DFT results

Q: What does DFT (r2SCAN) give for a neutral Cu vacancy in chalcopyrite CuGaTe2 (I-42d) (32-atom cell, from the pure elements)?
A: The formation energy is 0.41 eV.

Q: What does mBEEF give for a neutral magnesium vacancy (site 5 of 5) in In3AuMg12 (P4/mmm) (32-atom cell, chemical potentials of the pure elements) (remark: doubtful: it includes the strain energy of another functional's geometry)?
A: The formation energy is 0.78 eV.

Q: What does optPBE-vdW give for neutral antisite tellurium on the selenium sublattice (next to 2 Hf and 1 Ta) in TaHfSe2Te2 (P-1) (24-atom cell, chemical potentials of the pure elements) (remark: doubtful: it includes the strain energy of another functional's geometry)?
A: The formation energy is 0.91 eV.

Q: What does optPBE-vdW give for neutral antisite molybdenum on the selenium sublattice (site 3 of 6) in MoWTaSe6 (Cm) (27-atom cell, chemical potentials of the pure elements) (remark: doubtful: it includes the strain energy of another functional's geometry)?
A: The formation energy is 3.72 eV.

Q: What does DFT (r2SCAN) give for a neutral zinc self-interstitial in SnGa3Zn4La2 (P-4m2) (30-atom cell, chemical potentials of the pure elements)?
A: The formation energy is 2.18 eV.

Task: estimate the r²SCAN+D3(BJ)-ATM+SOC result for a neutral titanium vacancy (site 3 of 3) in WTiCN (P3) (36-atom cell, chemical potentials of the pure elements) (remark: doubtful: it includes the strain energy of another functional's geometry).
Answer: formation energy 7.20 eV

Q: What does DFT (r2SCAN) give for a neutral He interstitial in Cr2Ru (Fd-3m) (24-atom cell, Ru-rich)?
A: The formation energy is 5.19 eV.

Task: estimate the DFT (PBEsol) result for a neutral gold vacancy (site 3 of 4) in Al3Au8La3 (P-1) (28-atom cell, chemical potentials of the pure elements).
Answer: formation energy 1.72 eV